CaYAuTe3 [Cmcm]
functional: r2SCAN+rVV10 shifted to the HSE06 gap
refractive index at long wavelengths: 3.12
electronic permittivity: 9.76
refractive index at 589 nm: 3.64
birefringence at long wavelengths: 0.051
birefringence at 589 nm: 0.324
onset of direct absorption at 1 per μm: 1.46 eV

Rh3AuB [R-3m]
functional: r2SCAN
colour CIELAB (L*): 85
colour CIELAB (a*): -1
colour CIELAB (b*): 7
colour CIELAB (C*): 7

Sr3Mg2Sn4 [C2/m]
functional: r2SCAN
interband ε2 (3 eV): 18
interband ε2 (5 eV): 5.0

EuPt4In [F-43m, cubic]
functional: r2SCAN
volume: 18.6 Å³ per atom

CoRh3 [P-6m2, hexagonal]
functional: r2SCAN
electrons per atom (filled shells, Co 3d): 7.6
band centre from the Fermi level (filled shells, Co 3d): -2.86 eV
electrons per atom (filled shells, Rh 4d): 8.2
band centre from the Fermi level (filled shells, Rh 4d): -3.12 eV

KHoIn2I6 [R3, rhombohedral]
functional: r2SCAN+rVV10
field gradient Vzz (K): 0.76 ×10²¹ V/m²
field gradient's asymmetry (K): 0.00
quadrupole coupling size (K): 1.11 MHz
highest NQR line (K): 0.556 MHz

LaIr6Ge3Si [P-6m2, hexagonal]
functional: r2SCAN
interband ε2 (3 eV): 19
interband ε2 (5 eV): 11

beta-ammonium lithium sulfate [Pna2_1, orthorhombic]
functional: r2SCAN
formation energy: -1.26 eV per atom

SrTmSi4N7 [P6_3mc, hexagonal]
functional: r2SCAN
mean electron effective mass: 0.50 electron masses

Sr3Mg2Au3In [Amm2, orthorhombic]
functional: r2SCAN
field gradient Vzz (Mg): 0.79 ×10²¹ V/m²
field gradient's asymmetry (Mg): 0.56
quadrupole coupling size (Mg): 3.78 MHz
highest NQR line (Mg): 1.08 MHz
field gradient Vzz (In): 3.21 ×10²¹ V/m²
field gradient's asymmetry (In): 0.14

Mn3Ni4Zn [R-3m, rhombohedral]
functional: r2SCAN
nearest neighbours (Mn–Ni): 2.49 Å
nearest neighbours (Ni–Zn): 2.52 Å

CaAgGe2O6 [C2/c]
functional: r2SCAN
shear modulus: 32.0 GPa
Young's modulus: 82.9 GPa
Poisson ratio: 0.30
density: 4.72 g/cm³
hydrostatic bulk modulus: 58.3 GPa
universal anisotropy index: 1.9

BaMg2Sn2 [P4/nmm, tetragonal]
functional: r2SCAN
states at the Fermi level: 0.17 per eV per atom

Sr4CoMn2O9 [P1, triclinic]
functional: r2SCAN+U
effective density of valence states at 300 K: 4.9e+20 per cm³
distance to the next valence band of its spin: 0.05 eV
distance to the valence top of the other spin: 0.00 eV

Sc5Rh4Pd [P4/mmm]
functional: r2SCAN
formation energy: -1.03 eV per atom

K2Tc3S6 [C2/c]
functional: HSE06
calculated least direct gap: 1.77 eV
calculated band gap with spin-orbit coupling: 1.76 eV

Ca3PdIn3Si2 [P-62m, hexagonal]
functional: r2SCAN
mean interband ε2 from 800 to 2500 nm: 22

Sr2Cu3ZnGe4 [P-4m2, tetragonal]
functional: r2SCAN
unscreened plasma energy of free electrons: 5.20 eV
least unscreened plasma energy over polarisations: 3.75 eV
lowest plasmon: 13.79 eV
plasmonic quality −ε1/ε2 at 633 nm: 0.68
sunlight absorbed by an opaque piece: 38 %
daylight through a 10 nm film: 50 %

PbTm2Se4 [Pnma, orthorhombic]
functional: r2SCAN+rVV10
electron density of states mass: 4.2 m_e
effective density of conduction states at 300 K: 2.1e+20 per cm³
distance to the next conduction band: 0.00 eV
hole mass: 1.0 m_e
hole density of states mass: 1.3 m_e
effective density of valence states at 300 K: 3.8e+19 per cm³

AgSn4Te5 [I4/mmm]
functional: r2SCAN+rVV10
width of hyperbolic range: 0.00 eV
mean interband ε2 from 800 to 2500 nm: 23

Y2Pt4Ga3Sn [P-4m2, tetragonal]
functional: r2SCAN
states at the Fermi level: 0.34 per eV per atom

Sr3Be2O5 [P2_1/c, monoclinic]
functional: r2SCAN
electron mass (at 19° from [10−1]): 0.33 m_e
electron mass (at 21° from [101]): 0.53 m_e
electron mass (along b): 0.58 m_e

Rb2CrCl4 (dirubidium tetrachlorochromate) [I4/mmm, tetragonal]
functional: r2SCAN+U+rVV10
mean Bader charge (Rb): 0.87 e
mean Bader charge (Cr): 1.38 e
mean Bader charge (Cl): -0.78 e

Sc3TiPd4 [I4/mmm, tetragonal]
functional: r2SCAN
magnetisation: 0.052 T
spin polarisation at Fermi level: 14 %